Mn5S8 (manganese sulfide) (space group C2/m, no. 12) / DFT-r2SCAN / manganese 3d density of states at the Fermi energy per eV per manganese atom 0.38 / sulfur 3p density of states at the Fermi energy per eV per sulfur atom 0.32
intermetallic Ni5Pt6Zn (space group Cmmm, no. 65) / DFT-r2SCAN / g(EF) 0.81 per eV per atom
MnRhAs (manganese rhodium arsenide) (space group P-62m, no. 189) / DFT-r2SCAN / magnetic moment per atom 0.00 Bohr magnetons per atom
intermetallic CaAu10Zn2 (space group Fmmm, no. 69) / DFT-r2SCAN / zz component of the Ca electric-field-gradient tensor in its principal axis system 0.51 ×10²¹ V/m² / asymmetry parameter of the electric field gradient at Ca 0.15 / magnitude of e²qQ/h at the Ca site 0.505 MHz / highest nuclear quadrupole resonance frequency of calcium 0.108 MHz / zz component of the Zn electric-field-gradient tensor in its principal axis system 4.38 ×10²¹ V/m² / asymmetry parameter of the electric field gradient at Zn 0.33